HfZrO4 [P-1], Al on Hf's site, an ordered alloy, with the pure elements as reservoirs / r2SCAN with HSE06 band edges (remark: not checked against measurements) / formation energy with Fermi level in mid gap 3.69 eV / most stable charge with Fermi level in mid gap -1 e
2H-WSe₂, Fe-for-W substitution (FeW), best-case growth conditions for incorporation, μ_Fe = -0.64 eV and μ_W = -1.46 eV with the elemental standard states as zero / r2SCAN+rVV10 with HSE06 band edges (remark: not checked against measurements) / formation energy with Fermi level in mid gap 1.87 eV
B-Ta₂O₅, Ca-for-Ta substitution (CaTa), chemical potentials referenced to the elemental phases / rev-vdW-DF2 with HSE06 band edges (remark: not checked against measurements) / formation energy with Fermi level in mid gap 4.00 eV / most stable charge with Fermi level in mid gap -3 e
wurtzite AlN [P6₃mc], Y-for-Al substitution (YAl), chemical potentials referenced to the elemental phases / r2SCAN with HSE06 band edges (remark: not converged with the cell's size; not checked against measurements) / formation energy with Fermi level in mid gap 1.48 eV / most stable charge with Fermi level in mid gap 0.00 e
cubic ZnSe, Ge-for-Se substitution (GeSe), chemical potentials referenced to the elemental phases / r2SCAN with HSE06 band edges (remark: not checked against measurements) / formation energy with Fermi level in mid gap 3.96 eV / most stable charge with Fermi level in mid gap 0.00 e
diamond-cubic Ge [Fd-3m], interstitial Mn, with the pure elements as reservoirs / rev-vdW-DF2 with HSE06 band edges (remark: an unsure finite-size correction; a lower state may be missing; not checked against measurements) / formation energy with Fermi level in mid gap 2.25 eV / most stable charge with Fermi level in mid gap 1 e
ζ-Nb₂O₅, Cu interstitial (Cuᵢ), chemical potentials referenced to the elemental phases / r2SCAN with HSE06 band edges (remark: a lower state may be missing; not checked against measurements) / formation energy with Fermi level in mid gap -0.50 eV / most stable charge with Fermi level in mid gap 2 e
orthorhombic Sb₂Se₃, C-for-Sb substitution (CSb), substitutional on Wyckoff site 4c, surrounded by 5 selenium atoms at a mean 2.84 Å, atoms taken from and returned to the pure elements / r2SCAN+rVV10 with HSE06 band edges (remark: not checked against measurements) / formation energy with Fermi level in mid gap 3.68 eV / most stable charge with Fermi level in mid gap 1 e
Al₃YN₄ [Cm], Na interstitial (Naᵢ), atomically ordered alloy, each species in equilibrium with its pure elemental phase / HSE06 (remark: a lower state may be missing; not checked against measurements) / formation energy with Fermi level in mid gap 0.88 eV / most stable charge with Fermi level in mid gap 1 e / formation energy with Fermi level at valence band top (charge +1) -0.99 eV
corundum (Al₂O₃), K interstitial (Kᵢ), chemical potentials referenced to the elemental phases / HSE06 (remark: a lower state may be missing; not checked against measurements) / formation energy with Fermi level in mid gap 9.72 eV / most stable charge with Fermi level in mid gap 1 e / formation energy with Fermi level at valence band top (charge +1) 5.66 eV / formation energy with Fermi level at valence band top (charge 0) 13.01 eV
ferroelectric orthorhombic ZrO₂, Re-for-Zr substitution (ReZr), chemical potentials referenced to the elemental phases / rev-vdW-DF2 with HSE06 band edges (remark: not checked against measurements) / formation energy with Fermi level in mid gap 7.35 eV / most stable charge with Fermi level in mid gap 1 e
Te-I, H interstitial (Hᵢ), chemical potentials referenced to the elemental phases / r2SCAN+rVV10 with HSE06 band edges (remark: an unsure finite-size correction; not checked against measurements) / formation energy with Fermi level in mid gap 0.89 eV / most stable charge with Fermi level in mid gap 1 e
β-SiC, Mo interstitial (Moᵢ), chemical potentials referenced to the elemental phases / HSE06 (remark: a lower state may be missing; a hybrid suits this metal reservoir poorly; not checked against measurements) / formation energy with Fermi level in mid gap 8.57 eV / most stable charge with Fermi level in mid gap 1 e / formation energy with Fermi level at valence band top (charge +3) 6.12 eV / formation energy with Fermi level at valence band top (charge +2) 6.62 eV / formation energy with Fermi level at valence band top (charge +1) 7.46 eV / formation energy with Fermi level at valence band top (charge 0) 9.03 eV
baddeleyite-type HfO₂, Nb-for-Hf substitution (NbHf), chemical potentials referenced to the elemental phases / HSE06 (remark: a hybrid suits this metal reservoir poorly; not checked against measurements) / formation energy with Fermi level in mid gap 2.40 eV / most stable charge with Fermi level in mid gap 1 e / formation energy with Fermi level at valence band top (charge +1) -0.44 eV / formation energy with Fermi level at valence band top (charge 0) 3.31 eV / formation energy with Fermi level at valence band top (charge -1) 7.82 eV
α-GeSe [Pnma], Zn interstitial (Znᵢ), chemical potentials referenced to the elemental phases / HSE06 (remark: a lower state may be missing; not checked against measurements) / formation energy with Fermi level in mid gap 0.91 eV / most stable charge with Fermi level in mid gap 2 e / formation energy with Fermi level at valence band top (charge +2) -0.45 eV / formation energy with Fermi level at valence band top (charge 0) 0.96 eV
zinc-blende GeSi [F4̄3m], P interstitial (Pᵢ), chemical potentials referenced to the elemental phases / r2SCAN with HSE06 band edges (remark: a lower state may be missing; not checked against measurements) / formation energy with Fermi level in mid gap 3.55 eV / most stable charge with Fermi level in mid gap 0.00 e
Aurivillius-phase Ta₂Bi₂SrO₉ [Cmc2₁], In-for-Sr substitution (InSr), chemical potentials referenced to the elemental phases / HSE06 (remark: not checked against measurements) / formation energy with Fermi level in mid gap 4.29 eV / most stable charge with Fermi level in mid gap 1 e / formation energy with Fermi level at valence band top (charge +1) 2.40 eV / formation energy with Fermi level at valence band top (charge -1) 8.83 eV
zinc-blende InP [F-43m], F on P's site, with the pure elements as reservoirs / r2SCAN+rVV10 with HSE06 band edges (remark: not checked against measurements) / formation energy with Fermi level in mid gap -1.57 eV / most stable charge with Fermi level in mid gap 0.00 e
cassiterite (SnO₂), W-for-Sn substitution (WSn), chemical potentials referenced to the elemental phases / rev-vdW-DF2 with HSE06 band edges (remark: not checked against measurements) / formation energy with Fermi level in mid gap -3.14 eV / most stable charge with Fermi level in mid gap 2 e
tungstenite (WS₂) [P6₃/mmc], I-for-S substitution (IS), chemical potentials referenced to the elemental phases / rev-vdW-DF2 with HSE06 band edges (remark: not converged with the cell's size; not checked against measurements) / formation energy with Fermi level in mid gap 2.60 eV / most stable charge with Fermi level in mid gap 1 e
CuAu-ordered AlGaAs₂, Ge-for-As substitution (GeAs), atomically ordered alloy, each species in equilibrium with its pure elemental phase / r2SCAN with HSE06 band edges (remark: not checked against measurements) / formation energy with Fermi level in mid gap 1.36 eV / most stable charge with Fermi level in mid gap -1 e
α-GeTe [R3m], Zn-for-Ge substitution (ZnGe), chemical potentials referenced to the elemental phases / rev-vdW-DF2 with HSE06 band edges (remark: not checked against measurements) / formation energy with Fermi level in mid gap -0.05 eV / most stable charge with Fermi level in mid gap 0.00 e
alpha-Sb₂Te₃, Zn interstitial (Znᵢ), chemical potentials referenced to the elemental phases / r2SCAN+rVV10 with HSE06 band edges (remark: an unsure finite-size correction; a lower state may be missing; not checked against measurements) / formation energy with Fermi level in mid gap 0.49 eV / most stable charge with Fermi level in mid gap 2 e
wurtzite CdSe, Br-for-Se substitution (BrSe), chemical potentials referenced to the elemental phases / rev-vdW-DF2 with HSE06 band edges (remark: not checked against measurements) / formation energy with Fermi level in mid gap -0.39 eV / most stable charge with Fermi level in mid gap 1 e